CsBe2H3Cl2 in P321
functional: r2SCAN+rVV10
formation energy per atom: -0.9 eV per atom

Na2FeO4 in Fd-3m
functional: r2SCANh
E_g (r2SCANh): 2.42 eV
ΔE_g (smallest vertical gap minus band gap, r²SCANh): 0.00 eV

H3B7O9 in R3, no spin
functional: GGA-PBE
mean atomic volume: 27 Å³/atom

Zr4Mn5Co7Ir4 in I-4, tetragonal
functional: r2SCAN meta-GGA
total magnetic moment per atom: 1.5 μ_B/atom

LiBi3O4Cl2 in Amm2
functional: r2SCANh
total magnetic moment per atom: 0.0 μ_B/atom

RbSbSiS4 in P21, monoclinic
functional: GGA-PBE
total magnetic moment per atom: 0.0 μ_B/atom

HoAu6 in R-3
functional: vdW-DF3-opt2
mean atomic volume: 18 Å³/atom

Cs2SnTe3 in Cmcm
functional: GGA-PBE
crystallographic density D_x: 3.92 g/cm3
decomposition energy ΔE_d (compound minus competing phases): 51 meV atom⁻¹
cohesive energy (E_coh): 2.66 eV per atom
electronic density of states at the Fermi level N(E_F): 0.07 per eV per atom